Calculated properties

According to DFT (r2SCAN), LuBN2 in No. 122 has a net magnetization of 0.00 μ_B/atom.
At the r²SCAN+U level, FeVSbO6 in No. 102 shows a net magnetization of 0.00 μ_B/atom.
At the DFT-PBE level, LaZn4 in No. 139 shows a net magnetization of 0.00 μ_B/atom.
According to DFT (r2SCAN), scheelite-type holmium lithium fluoride (remark: 4f moments left out) has a net magnetization of 0.00 μ_B/atom. Experimentally, it has a saturation moment per atom of 1.16 μB (scheelite, 4.2 K).
At the r²SCAN+U+rVV10 level, NaVCl3 in No. 63 shows a net magnetization of 0.00 μ_B/atom.
According to DFT (r2SCAN), Y2MgN in P63/mmc has a net magnetization of 0.26 μ_B/atom.
According to r²SCAN+rVV10, Th2Bi in No. 139 has a net magnetization of 0.00 μ_B/atom.
At the DFT (r2SCAN) level, KMn2AsTe in No. 107 shows a net magnetization of 0.00 μ_B/atom.
At the DFT-PBE level, Ta2WB5 in No. 63 shows a net magnetization of 0.00 μ_B/atom.
According to DFT (r2SCAN), magnesium metagermanate in No. 161 has a net magnetization of 0.00 μ_B/atom.
According to DFT (r2SCAN), VWP2 in No. 194 has a net magnetization of 0.00 μ_B/atom.
According to DFT (r2SCAN), Ta2Rh6B in No. 225 has a net magnetization of 0.00 μ_B/atom.